First-principles data

We ran GGA-PBEsol on Ir2W3NbTa4 (Amm2, No. 38) (remark: doubtful: it relaxed to a cell whose proportions differ from the given one's by over 8%) and found that its theoretical electronic band gap is 0.00 eV.